monoclinic BiAuBaSe$_3$ (P2$_1$/m, monoclinic), (010) face, 6.4-Å-thick slab / hybrid DFT (HSE06) (remark: doubtful: the cells may differ in a second way, such as a distortion that only some of them made, so their differences needn't come from the stated change) / computed bandgap 1.4 eV